formula & case & functional & remark & core-level N 1s binding energy (from the vacuum level of the adsorbate-free surface, calibrated to one measured line) [eV] & core-level N 1s binding-energy shift (relative to the substrate's own line) [eV] & initial-state part of the N 1s shift (relative to the substrate's own line) [eV] & final-state (screening) part of the N 1s shift (relative to the substrate's own line) [eV] \\
\hline
amorphous Si3N4 with 4.3 NH2 and 4.3 NH per nm² & surface N atom (bonded to H and 2 Si, and to B of the adsorbate; donating an H bond to N; 1.0 Å below the adsorbate-free surface's top heavy atom) beside intact adsorbed BCl3, coverage 0.86 per nm² & r²SCAN ΔSCF on r²SCAN+rVV10 geometries & its lab check passed, but had no case like this; one small patch, and a learned potential made the glass; the surface is metastable, as it has a lower form & 402.70 & 1.68 & 1.48 & 0.20 \\